{"compound": "TiCrH", "space_group": "Amm2, No. 38", "method": "DFT (PBE)", "lowest zone-center optical phonon frequency (negative if imaginary) [cm-1]": 173.2}
{"compound": "Ti2Sn3S10", "space_group": "C2/m, No. 12", "method": "MACE-MPA-0+D3(BJ) (machine-learned potential)", "lowest zone-center optical phonon frequency (negative if imaginary) [cm-1]": 55.76}
{"compound": "Fe2Pt3Ni", "space_group": "P2/m, No. 10", "method": "SevenNet-0 (machine-learned potential)", "lowest zone-center optical phonon frequency (negative if imaginary) [cm-1]": 48.02}
{"compound": "PtNiSi", "space_group": "P3m1, No. 156", "method": "DFT (PBE)", "lowest zone-center optical phonon frequency (negative if imaginary) [cm-1]": 91.33}
{"compound": "Al2PAs", "space_group": "R3m", "method": "MACE-MPA-0 (machine-learned potential)", "lowest zone-center optical phonon frequency (negative if imaginary) [cm-1]": 95.78}
{"compound": "HfW2CrN2", "space_group": "P4mm, No. 99", "method": "DFT-LDA", "lowest zone-center optical phonon frequency (negative if imaginary) [cm-1]": 106.4}
{"compound": "Nb2MoN3", "space_group": "Cmcm, No. 63", "method": "PET-MAD-S 1.6 (machine-learned potential)", "lowest zone-center optical phonon frequency (negative if imaginary) [cm-1]": 165.8}
{"compound": "ScAlO3", "space_group": "R-3, No. 148", "method": "rigid-ion Morse (force field)", "lowest zone-center optical phonon frequency (negative if imaginary) [cm-1]": 239.1}
{"compound": "HfNiGeSi", "space_group": "Pmn21", "method": "MACE-MPA-0 (machine-learned potential)", "lowest zone-center optical phonon frequency (negative if imaginary) [cm-1]": 54.93}
{"compound": "Hg2ZnTe3", "space_group": "Imm2, No. 44", "method": "Stillinger-Weber (force field)", "lowest zone-center optical phonon frequency (negative if imaginary) [cm-1]": 46.70}
{"compound": "InAlNSb", "space_group": "P3m1, No. 156", "method": "r2SCAN meta-GGA", "lowest zone-center optical phonon frequency (negative if imaginary) [cm-1]": 64.78}
{"compound": "Zr2PtNi", "space_group": "Amm2, No. 38", "method": "PET-OMat-S (machine-learned potential)", "lowest zone-center optical phonon frequency (negative if imaginary) [cm-1]": 115.4}